Formula & Case & Functional & Remark & Result \\
\hline
amorphous TiO2 with 4.1 OH per nm² & reaction O-H* + Ru(EtCp)2 → O-Ru(EtCp)* + EtCpH (Ru(EtCp)2 = bis(ethylcyclopentadienyl)ruthenium) at a full inhibitor layer of bis(dimethylamino)dimethylsilane (bound by SiMe2(NMe2)2 + H* → SiC4H12N* + C2H7N; 2.0 per nm²), less one molecule per cell,, 1.46 nm² cell & rev-vdW-DF2//r2SCAN+rVV10 & not checked against measurements; from a constrained structure, not a true saddle; one patch of a glass that a learned potential made & transition-state level, with the zero of energy at the separated reactants 0.29 eV; activation barrier relative to the adsorbed state 1.19 eV; ΔE$_{TS}$, inhibited minus uninhibited surface, each at its best site -0.17 eV \\
Si(111):H with one H per top Si & etch step (*Si)GeCl3 + H(g) → *Si• + GeHCl3(g) (H• breaking the last Ge-Si back bond, from the Ge side), lateral cell area of 1.15 nm² & HSE06-D3(BJ)//r2SCAN+rVV10 with a CCSD(T) cluster correction & this method missed its lab check on barriers; semilocal DFT tends to lower or remove radicals' barriers; the saddle covers only a later part of the step & relative energy of the transition state, with the separated reactants as zero 0.13 eV \\
bare TiN(100) slab & reaction Mo(C6H6)2 → C12H11Mo* + H* (by C-H scission, with the H going to the surface's N), lateral cell area: 1.16 nm² & rev-vdW-DF2//r2SCAN+rVV10 & r2SCAN+rVV10 missed its lab check on barriers; a structure isn't fully relaxed & transition-state level, with the zero of energy at the separated reactants 0.44 eV \\
non-crystalline Si$_{3}$N$_{4}$ with 4.3 surface NH$_{2}$ and 4.3 surface NH per square nanometer & reaction N-H* + Ru(C6H6)(chd) → N-Ru(C6H6)(chd·H)* (Ru(C6H6)(chd) = (benzene)(1,3-cyclohexadiene)ruthenium) at a full inhibitor layer of acetic acid (bound by AcOH + NH2* → C2H3O2* + NH3; 4.3 per nm²), less one molecule per cell,, lateral cell area: 1.16 nm² & r2SCAN+rVV10 & not checked against measurements; a spectator ligand has slipped on or left its metal; its edge-sharing tetrahedra may be unusually reactive; one patch of a glass that a learned potential made; the slab has a lower form & transition-state level, with the zero of energy at the separated reactants 1.20 eV; activation barrier relative to the adsorbed state 2.07 eV; ΔE$_{TS}$, inhibited minus uninhibited surface, each at its best site 0.27 eV; reaction energy before product desorption, relative to the separated reactants 0.31 eV \\
bare (110) face of tungsten & reaction Mo(NMe2)4 → Mo(NMe2)3* + NMe2* (Mo(NMe2)4 = tetrakis(dimethylamido)molybdenum) at a full inhibitor layer of acetic acid (bound by AcOH → C2H3O2* + ½ H2; 7.4 per nm²), lateral cell area: 1.48 nm² & rev-vdW-DF2//r2SCAN+rVV10 & not checked against measurements; from a constrained structure, not a true saddle; the inhibitors move aside, over an unknown barrier & transition-state level, with the zero of energy at the separated reactants 7.65 eV; activation barrier relative to the adsorbed state 8.13 eV; ΔE$_{TS}$, inhibited minus uninhibited surface, each at its best site 11.89 eV \\
amorphous SiO2 with 4.1 OH per nm² & reaction [C8H10O2Si]H* + RuO4 → [C8H10O2Si]ORuO2(OH)* at a full inhibitor layer of trimethoxy(phenyl)silane (bound by SiPh(OMe)3 + H* → SiC8H11O2* + CH4O; 2.1 per nm²), 1.45 nm² cell & optB88-vdW//r2SCAN+rVV10 & not checked against measurements; one patch of a glass that a learned potential made; the slab has a lower form & transition-state level, with the zero of energy at the separated reactants 0.23 eV; activation barrier relative to the adsorbed state 0.82 eV; reaction energy before product desorption, relative to the separated reactants -1.40 eV \\
bare (111) face of copper & reaction [C2H3O2]* + HfI4 → I* + [C2H3O2]HfI3* at a full inhibitor layer of acetic acid (bound by AcOH → C2H3O2* + ½ H2; 6.7 per nm²), lateral cell area: 1.48 nm² & r2SCAN+rVV10 & not checked against measurements; the top may be a constrained point on the way into the layer & transition-state level, with the zero of energy at the separated reactants -0.29 eV; activation barrier relative to the adsorbed state 0.15 eV \\
amorphous Al$_{2}$O$_{3}$ surface with an OH density of 7.2 nm⁻² & reaction [C2H5O]* + Ru(tmm)(CO)3 → [C2H5O]Ru(tmm)(CO)2* + CO (Ru(tmm)(CO)3 = tricarbonyl(trimethylenemethane)ruthenium) at a full inhibitor layer of ethanol (bound by EtOH + OH* → C2H5O* + H2O; 5.4 per nm²), lateral cell area: 1.11 nm² & rev-vdW-DF2//r2SCAN+rVV10 & not checked against measurements; one patch of a glass that a learned potential made; the slab has a lower form & transition-state level, with the zero of energy at the separated reactants 1.72 eV; activation barrier relative to the adsorbed state 2.19 eV; reaction energy before product desorption, relative to the separated reactants 1.68 eV; overall reaction energy, separated reactants to separated products 1.69 eV \\
vitreous La$_{2}$Si$_{2}$O$_{7}$ & reaction Si-O + H2O → Si-OH + H-O of one molecule with one Si-O bond, averaged over 3 representative bonds & r2SCAN on r2SCAN+rVV10 geometries & barely checked against measurements; a learned potential made the glass; probably about 0.2 eV too low, to judge by coupled cluster on molecules; the search is unsure in glasses with a metal; at some sites the attacked bond doesn't fully break; a higher saddle may lie on the way; at some sites a higher saddle may lie on the way & reaction barrier measured from the free molecule and the empty glass 1.31 eV \\
amorphous Si$_{28}$B$_{6}$P$_{4}$O$_{75}$ (BPSG, 3 B : 2 P : 14 Si) & reaction Si-O + HF → Si-F + H-O of one molecule with one Si-O bond, for cleavage of one 1.6 Å bond selected for a low transition-state energy, where the attacked Si has 4 O neighbors and the departing O has 2 Si neighbors, with an Si–O–Si angle of 138° & PBE0-D3(BJ) on r2SCAN+rVV10 geometries & barely checked against measurements; the glass is a bond-switching model; probably about 0.2 eV too low, to judge by coupled cluster on molecules; the highest of 2 saddles & reaction barrier measured from the free molecule and the empty glass 0.65 eV; activation energy relative to the molecule's lowest-energy state next to the bond 0.91 eV \\
bare C54 TiSi$_{2}$(001) surface & reaction MoO2Cl2 → MoOCl2* + O* at a full inhibitor layer of ethanol (bound by EtOH → C2H5O* + H*; 5.1 per nm²), lateral cell area: 1.57 nm² & optB88-vdW//r2SCAN+rVV10 & not checked against measurements; from a constrained structure, not a true saddle; the inhibitors move aside, over an unknown barrier; the slab has a lower form; the top may be a constrained point on the way into the layer & transition-state level, with the zero of energy at the separated reactants -0.26 eV; ΔE$_{TS}$, inhibited minus uninhibited surface, each at its best site 4.69 eV \\
amorphous Al2SiO5 & reaction Al-O + HF → Al-F + H-O of one molecule with one Al-O bond, at one 1.72 Å bond picked for a low transition state, with the attacked Al bonded to 4 O, and the leaving O to 1 Si and 1 Al at an angle of 121° to the bond & r2SCAN on r2SCAN+rVV10 geometries & barely checked against measurements; a learned potential made the glass; probably about 0.2 eV too low, to judge by coupled cluster on molecules; the search is unsure in glasses with a metal; the attacked bond doesn't fully break & reaction barrier measured from the free molecule and the empty glass -0.42 eV \\